DFT results

[r2SCAN on HSE06 geometries] α-alumina, H interstitial paired with a Zn dopant on an Al site (Hᵢ–Zn_Al), charge +2, spin 1, about C1 symmetry, nucleus: Al with 6 O at 1.82 to 2.00 Å, 3.25 Å from the atom with the most spin (remark: the isotropic part lacks core polarization): isotropic ²⁷Al hyperfine coupling a = -11.5 MHz, axial ²⁷Al hyperfine coupling b (A∥ = a + 2b) = 0.44 MHz
[DD-PBE0 on HSE06 geometries] wurtzite aluminum nitride, Sc dopant on an Al site paired with a Be dopant on an Al site (Sc_Al–Be_Al), charge +1, spin 1, about C1 symmetry, nucleus: Al with 4 N at 1.87 to 1.90 Å, 1.89 Å from the atom with the most spin (remark: the isotropic part lacks core polarization): isotropic ²⁷Al hyperfine coupling a = -13.8 MHz, axial ²⁷Al hyperfine coupling b (A∥ = a + 2b) = 0.57 MHz